{"compound": "tetragonal Au₂In", "space_group": "I4/mmm, #139", "system": "Ni_Au, 1/18 substitution", "method": "DFT-PBEsol", "density of electronic states g(E) within roughly 0.4 eV on either side of the Fermi level [states/eV per atom]": 0.350}
{"compound": "tetragonal LaCu₂GaGe", "space_group": "I4mm, #107", "system": "Au_Ga, 1/5 substitution", "method": "DFT-PBEsol", "density of electronic states g(E) within roughly 0.4 eV on either side of the Fermi level [states/eV per atom]": 0.423}
{"compound": "trigonal RhCu₂Al₃", "space_group": "P-3m1, #164", "method": "DFT-PBEsol", "density of electronic states g(E) within roughly 0.4 eV on either side of the Fermi level [states/eV per atom]": 0.252}
{"compound": "hexagonal Mg₂Si", "space_group": "P-62m, #189", "system": "As_Si (site 2 of 2), 1/18 substitution", "method": "v2-sregTM", "density of electronic states g(E) within roughly 0.4 eV on either side of the Fermi level [states/eV per atom]": 0.212}